Computed values

Calculations on SbTe₂ in P-3m1, trigonal with rev-vdW-DF2 yield a net spin moment of 0.00 μ_B/atom.

Calculations on Ag₂BeGeTe₄ in I-4, tetragonal with r2SCAN+rVV10 yield a net spin moment of 0.00 μ_B/atom.

Calculations on Ti₂CP in P6₃/mmc, hexagonal with r²SCAN yield a net spin moment of 0.00 μ_B/atom.

Calculations on GaTe in R-3m, rhombohedral with vdW-DF3-opt2 yield a net spin moment of 0.00 μ_B/atom.

Calculations on Ba₃ScSb₃ in P2₁/c, monoclinic with r2SCAN+rVV10 yield a net spin moment of 0.00 μ_B/atom.

With r2SCAN+rVV10, we obtain for LiGdTe2 in R-3m a net spin moment of 0.00 μ_B/atom.

Calculations on CrVSe₃ in P2₁/m, monoclinic with r2SCAN+rVV10 yield a net spin moment of 0.00 μ_B/atom.

Calculations on PbW₂O₈ in P2/c, monoclinic with HSE yield a net spin moment of 0.00 μ_B/atom.

Calculations on Ta₂WTe₆ in C2/m, monoclinic with r2SCAN+rVV10 yield a net spin moment of 0.00 μ_B/atom.

Calculations on MnFeB in Ima2, orthorhombic with r²SCAN yield a net spin moment of 1.61 μ_B/atom.

With r²SCAN, we obtain for MgSc5N6 in C2/m a net spin moment of 0.00 μ_B/atom.

With r²SCAN, we obtain for ScPt7 in Fm-3m a net spin moment of 0.00 μ_B/atom.

Calculations on Tc₃CoRu₉ in Pm, monoclinic with r²SCAN (remark: the magnetic order is undecided) yield a net spin moment of 0.15 μ_B/atom.

Calculations on Ca₃Sn in Pm-3m, cubic with r²SCAN yield a net spin moment of 0.00 μ_B/atom.

With r²SCAN, we obtain for KPd₅Sb₃ in Cmcm, orthorhombic a net spin moment of 0.00 μ_B/atom.

With HSEsol, we obtain for CaAgO₂ in C2/m, monoclinic a net spin moment of 0.00 μ_B/atom.